Calculated properties

* a Si dangling bond (backed by three O) near the interface of SiO2 on Si(001) (model 3), 3.6 Å into the amorphous SiO2 from interface 2, total charge 0, reaction: Si• + HCl → Si-Cl + H: HSE06 + transition-state theory with a kT/h prefactor (remark: one path at one site in one model; the released atom ends up bonded, not free; not checked against measurements) log10 of the zero-point-corrected forward rate per second (at 125 °C) 6.9, log10 of the zero-point-corrected forward rate per second (at 400 °C) 9.6
* clean p(2×2)-reconstructed Si(100) surface with asymmetric dimers, reaction SiH3Cl → SiH3* + Cl*, 1.18 nm² surface unit cell, gas-phase pressure of 10 Pa: transition-state theory on HSE06-D3(BJ)//r2SCAN+rVV10 (remark: r2SCAN+rVV10 missed its lab check on sticking probabilities; a lower path may exist; with estimated vibrations) Arrhenius activation energy of the reaction from the adsorbed state (250 °C) 0.16 eV, log10 of the rate constant of the reaction from the adsorbed state in s⁻¹ (250 °C) 10.2, log10 of the reverse rate constant in s⁻¹ (250 °C) -7.2, log10 of the reaction probability per collision (250 °C) -0.4